First-principles data

- Mn3CoPtNi [P4mm, No. 99]: SevenNet-l3i5 (machine-learned potential) c44 82.04 GPa, Poisson's ratio (Hill) 0.324, speed of sound (longitudinal, polycrystalline) 4.540 km/s, S-wave velocity of the polycrystalline material 2.316 km/s, θ_D^el 327.2 K
- Pd: DFT-r2SCAN c44 63.75 GPa, Poisson's ratio (Hill) 0.395, speed of sound (longitudinal, polycrystalline) 4.540 km/s, S-wave velocity of the polycrystalline material 1.894 km/s, θ_D^el 258.8 K; vs measured: C44 = 71.37 GPa (single crystal, 293 K, ultrasonic), Poisson's ratio = 0.393 (polycrystal, static optical interferometry), longitudinal speed of sound = 4540 m/s (fcc, 293 K), transverse speed of sound = 1900 m/s (fcc), Debye temperature = 275 K (fcc, calorimetric, approximate)
- Zr2SnSe6 [P-31m, No. 162]: BEEF-vdW c44 2.65 GPa, Poisson's ratio (Hill) 0.272
- NiZnCl6 [R-3, No. 148]: SevenNet-0 (machine-learned potential) c44 7.70 GPa, Poisson's ratio (Hill) 0.335, speed of sound (longitudinal, polycrystalline) 3.345 km/s, S-wave velocity of the polycrystalline material 1.668 km/s, θ_D^el 200.3 K
- Sc3Sn [Pm-3m, No. 221]: vdW-DF2 c44 30.07 GPa, Poisson's ratio (Hill) 0.317, speed of sound (longitudinal, polycrystalline) 4.616 km/s, S-wave velocity of the polycrystalline material 2.388 km/s, θ_D^el 276.6 K
- Ni7Au2 [P-62m, No. 189]: MACE-MPA-0 (machine-learned potential) c44 23.14 GPa, Poisson's ratio (Hill) 0.408, speed of sound (longitudinal, polycrystalline) 4.100 km/s, S-wave velocity of the polycrystalline material 1.617 km/s, θ_D^el 233.3 K
- Zr6CO2 [P-31m, No. 162]: PET-MAD-S 1.6 (machine-learned potential) c44 66.91 GPa, Poisson's ratio (Hill) 0.298, speed of sound (longitudinal, polycrystalline) 5.818 km/s, S-wave velocity of the polycrystalline material 3.118 km/s, θ_D^el 409.4 K
- Ga2AlAs2Bi [P3m1, No. 156], on the lattice of Ga2AlAs2Sb: PET-OMAD-S (machine-learned potential) c44 23.46 GPa, Poisson's ratio (Hill) 0.317, speed of sound (longitudinal, polycrystalline) 4.062 km/s, S-wave velocity of the polycrystalline material 2.103 km/s, θ_D^el 240.6 K
- Mg2Sc2Li [I4/mmm, No. 139]: PET-OMat-S (machine-learned potential) c44 40.15 GPa, Poisson's ratio (Hill) 0.256, speed of sound (longitudinal, polycrystalline) 5.670 km/s, S-wave velocity of the polycrystalline material 3.245 km/s, θ_D^el 381.3 K
- Ti2V2Cu3 [P3m1, No. 156]: PET-MAD-S 1.6 (machine-learned potential) c44 69.90 GPa, Poisson's ratio (Hill) 0.265, speed of sound (longitudinal, polycrystalline) 5.981 km/s, S-wave velocity of the polycrystalline material 3.381 km/s, θ_D^el 471.8 K
- H4MnP3NS6 [R3]: PET-OMat-S (machine-learned potential) c44 4.99 GPa, Poisson's ratio (Hill) 0.259, speed of sound (longitudinal, polycrystalline) 3.872 km/s, S-wave velocity of the polycrystalline material 2.207 km/s, θ_D^el 278.7 K
- KSbSeTe [R3m, No. 160]: PET-MAD-S 1.6 (machine-learned potential) c44 18.42 GPa, Poisson's ratio (Hill) 0.266, speed of sound (longitudinal, polycrystalline) 3.273 km/s, S-wave velocity of the polycrystalline material 1.849 km/s, θ_D^el 191.3 K
- Mn3Se4 [Fd-3m]: DFT-r2SCAN c44 26.70 GPa, maximum atom-resolved spin moment 4.272 μB, Poisson's ratio (Hill) 0.401
- CuHf [Pm-3m, No. 221]: DFT (LDA) c44 51.90 GPa, maximum atom-resolved spin moment 0.000 μB, Poisson's ratio (Hill) 0.401, speed of sound (longitudinal, polycrystalline) 3.942 km/s, S-wave velocity of the polycrystalline material 1.601 km/s, θ_D^el 215.1 K
- PtIn2 [I4/mcm, No. 140], on the lattice of RhIn2: MACE-MPA-0 (machine-learned potential) c44 29.04 GPa, Poisson's ratio (Hill) 0.353, speed of sound (longitudinal, polycrystalline) 3.465 km/s, S-wave velocity of the polycrystalline material 1.653 km/s, θ_D^el 201.6 K
- Mg2ScN [R-3m, No. 166], on the lattice of Mg2InN: DFT-PBEsol c44 20.12 GPa, Poisson's ratio (Hill) 0.319, speed of sound (longitudinal, polycrystalline) 6.409 km/s, S-wave velocity of the polycrystalline material 3.304 km/s, θ_D^el 429.9 K
- TaSi3CGe3 [P3m1, No. 156]: PET-OMAD-S (machine-learned potential) c44 35.70 GPa, Poisson's ratio (Hill) 0.310, speed of sound (longitudinal, polycrystalline) 5.359 km/s, S-wave velocity of the polycrystalline material 2.814 km/s, θ_D^el 354.1 K
- W3Pt2Ni [P4/mmm]: PET-OMat-S (machine-learned potential) c44 166.7 GPa, Poisson's ratio (Hill) 0.304, speed of sound (longitudinal, polycrystalline) 4.808 km/s, S-wave velocity of the polycrystalline material 2.549 km/s, θ_D^el 345.1 K
- CrRh12Zn3 [P4/mmm, No. 123]: PET-OMat-S (machine-learned potential) c44 120.3 GPa, Poisson's ratio (Hill) 0.309, speed of sound (longitudinal, polycrystalline) 5.372 km/s, S-wave velocity of the polycrystalline material 2.825 km/s, θ_D^el 391.3 K
- Zr3CrIn2C2 [P3m1, No. 156]: SevenNet-l3i5 (machine-learned potential) c44 40.42 GPa, Poisson's ratio (Hill) 0.313, speed of sound (longitudinal, polycrystalline) 5.101 km/s, S-wave velocity of the polycrystalline material 2.659 km/s, θ_D^el 343.4 K
- Cs2MoOCl5 [I4mm, No. 107]: MACE-MPA-0 (machine-learned potential) c44 3.36 GPa, Poisson's ratio (Hill) 0.333, speed of sound (longitudinal, polycrystalline) 1.904 km/s, S-wave velocity of the polycrystalline material 0.954 km/s, θ_D^el 101.0 K
- NbAg3Zn2 [P4/mmm, No. 123]: PET-OMat-S (machine-learned potential) c44 54.70 GPa, Poisson's ratio (Hill) 0.362, speed of sound (longitudinal, polycrystalline) 4.020 km/s, S-wave velocity of the polycrystalline material 1.870 km/s, θ_D^el 245.4 K
- WZnAl2 [I4/mmm, No. 139]: PET-OMAD-S (machine-learned potential) c44 92.31 GPa, Poisson's ratio (Hill) 0.243, speed of sound (longitudinal, polycrystalline) 5.539 km/s, S-wave velocity of the polycrystalline material 3.227 km/s, θ_D^el 437.1 K
- TiMo2Cu [P4mm]: PET-OMat-S (machine-learned potential) c44 70.51 GPa, Poisson's ratio (Hill) 0.320, speed of sound (longitudinal, polycrystalline) 5.699 km/s, S-wave velocity of the polycrystalline material 2.933 km/s, θ_D^el 396.8 K